We ran r²SCAN+rVV10 on a free-standing (100) film of 6 cation layers cut from polar orthorhombic (Pca21) HfO2 (polar axis c, 1×2 cell, bare, doped with 1 La for Hf and 1 interstitial H per 51 Å² cell, dopants in the second cation layer) (remark: not checked against measurements; includes a lasting rearrangement of the host; includes a move of the H to the surface) and found that its mean effective coordination number (ECoN) of La is 5.6, its average La–ligand distance in the first coordination shell is 2.381 angstrom, its average atoms-in-molecules (AIM) charge on lanthanum is 2.15 e, its shortest d(La–H) is 2.97 angstrom and its mean per-bond change in bond vector at large distances from the dopants is 0.03 angstrom. When a Pca2_1 Hf₀.₅Zr₀.₅O₂ (001) slab in vacuum (6 cation layers) (polar axis c, Hf and Zr in alternate planes, 1×2 cell, with 2 × (OH⁻ added on the positive face and H⁺ added on the negative face), doped with 2 La for Hf and 1 O vacancy per 53 Å² cell, dopants in the middle layers) is calculated with r²SCAN+rVV10 (remark: not checked against measurements; the doped film is only metastable), the mean effective coordination number (ECoN) of La is 7.05, the average La–ligand distance in the first coordination shell is 2.413 angstrom, the average atoms-in-molecules (AIM) charge on lanthanum is 2.16 e, the smallest lanthanum–lanthanum spacing is 5.16 angstrom, the distance from the O vacancy to the nearest La atom is 1.99 angstrom and the mean per-bond change in bond vector at large distances from the dopants is 0.10 angstrom.